Q: What does DFT (r2SCAN) give for tetragonal CdMn3Te4 (I-42m)?
A: The calculated least direct gap is 1.97 eV.

Q: What does r²SCAN+D4 give for NHCl4 (P-1)?
A: The calculated least direct gap is 2.83 eV.